Computed values

* Pd2PtZr in P4/mmm, Ti_Zr, 1 in every 8 substituted: DFT-r2SCAN lattice parameter along the a axis 3.971 Å, cell length c 4.039 Å, average distance from the dopant site to its 12 nearest neighbors 2.793 Å, volume change per atom -0.921 %
* In8Co in P31m: DFT-r2SCAN lattice parameter along the a axis 7.785 Å, cell length c 4.012 Å
* V2Se in P4/nmm: r2SCAN+D3(BJ) lattice parameter along the a axis 3.128 Å, cell length c 9.485 Å
* TeO3 in R-3c, Hf substituting for Te, 1 in 8: DFT-r2SCAN lattice parameter along the a axis 4.994 Å, cell length c 13.30 Å, average distance from the dopant site to its 6 nearest neighbors 2.039 Å, volume change per atom 3.706 %
* In4Ga4P3As5 in Pm, C substituting for As (site 3 of 5), 1 in 10: DFT-r2SCAN lattice parameter along the a axis 9.716 Å, unit-cell parameter b 3.988 Å, cell length c 9.755 Å, average distance from the dopant site to its 4 nearest neighbors 2.199 Å, volume change per atom -3.512 %
* CuAu3 in C2/m, Hg_Au (site 2 of 3), 1 in every 24 substituted: DFT-r2SCAN lattice parameter along the a axis 5.696 Å, unit-cell parameter b 5.688 Å, cell length c 8.530 Å, average distance from the dopant site to its 12 nearest neighbors 2.873 Å, volume change per atom 0.655 %
* beta-MoGe2 in I4/mmm, Ta substituting for Ge, 1 in 18: DFT-r2SCAN lattice parameter along the a axis 3.326 Å, cell length c 8.282 Å, average distance from the dopant site to its 10 nearest neighbors 2.747 Å, volume change per atom 1.507 %
* Sc5Si3 in P63/mcm, Sn_Sc (15-fold site), 1 in every 20 substituted: DFT-r2SCAN lattice parameter along the a axis 7.882 Å, cell length c 5.829 Å, average distance from the dopant site to its 15 nearest neighbors 3.298 Å, volume change per atom -0.242 %
* IrMgRbCl6 in P312: DFT-HSE06 lattice parameter along the a axis 6.326 Å, cell length c 7.459 Å, ρ 3.306 g/cm^3, avg. NN distance rNN 2.475 Å, minimum nearest-neighbour distance 2.351 Å
* AuRb4ICl2 in P2/m: DFT-r2SCAN lattice parameter along the a axis 8.410 Å, unit-cell parameter b 4.857 Å, cell length c 8.525 Å
* RhTa8 in I4/mmm: DFT-r2SCAN lattice parameter along the a axis 9.713 Å, cell length c 3.327 Å, ρ 16.40 g/cm^3, avg. NN distance rNN 2.816 Å, minimum nearest-neighbour distance 2.811 Å
* epsilon-InSe in P-6m2, Zr_In (site 1 of 2), 1 in every 16 substituted: r2SCAN+D3(BJ) lattice parameter along the a axis 4.054 Å, cell length c 16.54 Å, average distance from the dopant site to its 4 nearest neighbors 2.680 Å, volume change per atom -0.513 %